Calculated properties

1. tetragonal chromium tantalum oxide (CrTaO<sub>4</sub>) [I4<sub>1</sub>md], (110)-oriented surface, slab thickness = 9.3 Å: r²SCAN+rVV10 (remark: doubtful: it includes the strain energy of another functional's geometry) surface energy 1.7 J/m^2
2. FePdSi4 [R-3m], (11-20) surface, 3.8 Å film: r²SCAN+rVV10 (remark: doubtful: it includes the strain energy of another functional's geometry) surface energy 1.6 J/m^2
3. orthorhombic magnesium zinc sulfide (MgZn<sub>3</sub>S<sub>4</sub>) [Pmn2<sub>1</sub>], (100)-oriented surface, slab thickness = 9.6 Å: SevenNet-0 (machine-learned potential) surface energy 0.5 J/m^2
4. orthorhombic lithium vanadium aluminum oxide (Li<sub>2</sub>VAlO<sub>4</sub>) [Pmmn], (100)-oriented surface, slab thickness = 4.0 Å: r²SCAN+D3(BJ)-ATM (remark: doubtful: it includes the strain energy of another functional's geometry) surface energy 0.8 J/m^2
5. tetragonal titanium ruthenium oxide (TiRuO<sub>4</sub>) [P-42<sub>1</sub>m], (100)-oriented surface, slab thickness = 4.6 Å: MACE-MPA-0 (machine-learned potential) surface energy 0.9 J/m^2
6. WGeSi [I4mm], (100) surface, 4.9 Å film: r²SCAN+SOC (remark: doubtful: it includes the strain energy of another functional's geometry) surface energy 2.2 J/m^2
7. Mo3CrN4 [P-3m1], (10-10) surface, 7.3 Å film: DFT-PBEsol (remark: doubtful) surface energy 2.3 J/m^2
8. (001)-oriented orthorhombic NiGe surface, slab thickness = 11.5 Å: DFT-PBE (remark: doubtful: it includes the strain energy of another functional's geometry) surface energy 1.4 J/m^2
9. valentinite (Sb<sub>2</sub>O<sub>3</sub>), (001)-oriented surface, slab thickness = 8.1 Å: DFT-PBEsol surface energy 0.8 J/m^2
10. orthorhombic iron antimonide (FeSb<sub>2</sub>) [Pnnm], (001)-oriented surface, slab thickness = 7.8 Å: DFT-r2SCAN (remark: doubtful: it includes the strain energy of another functional's geometry) surface energy 1.2 J/m^2
11. W3Mo2 [Fmmm], (010) surface, 4.5 Å film: DFT-PBE surface energy 3.0 J/m^2
12. (110)-oriented monoclinic AlGaO<sub>3</sub> surface, slab thickness = 5.8 Å: DFT-PBEsol surface energy 1.2 J/m^2
13. MnAu2Al [Fm-3m], (110) surface, 9.0 Å film: MACE-MPA-0 (machine-learned potential) surface energy 0.8 J/m^2
14. (100)-oriented monoclinic ZnSiO<sub>3</sub> surface [C2/m], slab thickness = 10.0 Å: DFT-PBE surface energy 1.4 J/m^2
15. orthorhombic cobalt gold silicide (CoAuSi<sub>2</sub>) [Pmn2<sub>1</sub>], (010)-oriented surface, slab thickness = 11.0 Å: DFT-PBE surface energy 1.2 J/m^2
16. monoclinic indium gallium antimonide (In<sub>3</sub>GaSb<sub>4</sub>) [Cm], (010)-oriented surface, slab thickness = 4.6 Å: DFT-r2SCAN (remark: doubtful: it includes the strain energy of another functional's geometry) surface energy 0.4 J/m^2
17. (0001)-oriented hcp Li surface, slab thickness = 15.0 Å: DFT (LDA) (remark: doubtful: it includes the strain energy of another functional's geometry) surface energy 0.5 J/m^2
18. TaNbC2 [C2/m], (010) surface, 4.7 Å film: DFT-PBE (remark: doubtful: it includes the strain energy of another functional's geometry) surface energy 3.3 J/m^2
19. monoclinic aluminum tantalum oxide (AlTaO<sub>4</sub>) [P2/c], (001)-oriented surface, slab thickness = 4.9 Å: SCAN (remark: doubtful: it includes the strain energy of another functional's geometry) surface energy 1.5 J/m^2
20. BaYbPBr [R3m], (11-20) surface, 4.4 Å film: SevenNet-l3i5+D3(BJ) (machine-learned potential) surface energy 0.7 J/m^2
21. (110)-oriented tetragonal intermetallic MnFeNi<sub>2</sub> surface [P4/mmm], slab thickness = 7.4 Å: DFT (LDA) (remark: doubtful: it includes the strain energy of another functional's geometry) surface energy 2.6 J/m^2
22. (10-10)-oriented Fe2P-type Pd<sub>2</sub>Ge surface, slab thickness = 5.8 Å: DFT-PBE (remark: doubtful: it includes the strain energy of another functional's geometry) surface energy 1.3 J/m^2
23. hexagonal titanium tungsten germanide (TiWGe) [P-62m], (10-10)-oriented surface, slab thickness = 6.1 Å: PET-OMat-S (machine-learned potential) surface energy 2.1 J/m^2
24. orthorhombic mercury zinc telluride (Hg<sub>2</sub>ZnTe<sub>3</sub>) [Imm2], (010)-oriented surface, slab thickness = 6.9 Å: DFT-PBEsol (remark: doubtful: it includes the strain energy of another functional's geometry) surface energy 0.2 J/m^2